rev-vdW-DF2//r2SCAN+rVV10 run on SiH4 on α-quartz SiO2(0001) with a surface F density of 9.7 nm⁻², 0.70 intact molecules per nm² (remark: not checked against measurements) finished: adsorption energy, negative when adsorption is favourable = -0.14 eV
rev-vdW-DF2//r2SCAN+rVV10 run on SiMe3(NMe2) adsorbed on 4H-SiC(0001), with one OH on each top Si atom, 1.02 intact molecules per nm² (remark: not checked against measurements; an idealized termination) finished: adsorption energy, negative when adsorption is favourable = -0.55 eV
r2SCAN+rVV10 run on RuO4 adsorbed on TiN(111) with O occupying all sites of the next N layer, 1.08 intact molecules per nm² (remark: not checked against measurements; an idealized termination; a bond of the surface opens) finished: adsorption energy, negative when adsorption is favourable = -3.16 eV
r2SCAN+rVV10 run on atomic Cl adsorbed on bare α-Al2O3(0001), coverage 0.73 per nm² (remark: not checked against measurements; the gap nearly closes, so it's sensitive to the cell and method) finished: adsorption energy, negative when adsorption is favourable = -1.90 eV, adsorption energy referenced to half a gas-phase Cl2 molecule = -0.59 eV